Computed values

crystal & symmetry & system & functional & remark & result \\
\hline
NbRhCoGa & F-43m & (110) surface, 6.4 Å film & BEEF-vdW & doubtful: it includes the strain energy of another functional's geometry & surface formation energy 1.75 J m⁻² \\
orthorhombic Ir5Mn & Cmmm, #65 & (010) slab, film 11.4 angstroms in thickness & DFT-PBEsol & - & net magnetic moment μ 0.30 μ_B/atom \\
rhombohedral In3VMg2S8 & R-3m, #166 & Mg_In[0], supercell of 28 atoms & DFT-r2SCAN & - & mean outward relaxation of the nearest neighbours around the defect -0.008 Å; maximum host-atom displacement 0.119 Å \\
L12 SnPt3 & - & Ru_Sn, 1 out of 8 & DFT-r2SCAN & - & N(E) within ~0.4 eV of EF 0.461 states/eV per atom; spin polarization near EF -13.90 %; maximum site-projected spin moment 2.793 Bohr magnetons \\
tetragonal Cu3Ag4 & I4mm, #107 & - & DFT-r2SCAN & - & N(E) within ~0.4 eV of EF 0.272 states/eV per atom \\
cubic Fe2HfGe & Fm-3m, #225 & - & MACE-MPA-0 (machine-learned potential) & - & V/N 13.3 Å³ per atom \\
tetragonal PtNb2Ti & P42/mmc, #131 & V_Ti[0], supercell of 32 atoms & r²SCAN+SOC & - & N(E) within ~0.4 eV of EF 0.862 states/eV per atom \\
orthorhombic HfSrO3 & Cmcm, #63 & Mg_Sr (4-fold site), 1 out of 8 & DFT-PBEsol & - & energy of substitution 1.99 eV \\
tetragonal Sn2AlY & P4/mmm, #123 & Al_i[0], supercell of 32 atoms & DFT-r2SCAN & - & maximum host-atom displacement 0.463 Å \\
tetragonal Ru2VNb & P4/mmm, #123 & Vac_Nb[0], supercell of 32 atoms & DFT-r2SCAN & - & mean outward relaxation of the nearest neighbours around the defect -0.117 Å; maximum host-atom displacement 0.460 Å \\
HgC4N2H4Br2 & C2/m & neutral H vacancy, 26-atom cell & PBEsol+SOC & - & net spin magnetic moment per cell 0.999 Bohr magnetons; maximum site-projected spin moment 0.387 Bohr magnetons; maximum magnitude of the site-projected orbital moment 0.001 Bohr magnetons \\
hexagonal BiInTi4N2 & P-6m2, #187 & O_N, 1 out of 8 & SevenNet-0 (machine-learned potential) & - & energy of substitution -0.66 eV \\
hexagonal NiZr2AsP & P63/mmc, #194 & (11-20) slab, film 3.8 angstroms in thickness & r²SCAN+rVV10 & - & surface formation energy 1.92 J m⁻² \\
monoclinic TiHf2SiGe & Cm, #8 & - & LAK & - & calculated bandgap 0.00 eV \\
orthorhombic Zr3SiO & Cmcm, #63 & - & DFT-HSE06 & - & calculated bandgap 0.00 eV \\
TaNi3 & P63/mmc & V substituting for Ta, 1 in 6 & optB88-vdW & doubtful: it includes the strain energy of another functional's geometry & energy of substitution 0.56 eV \\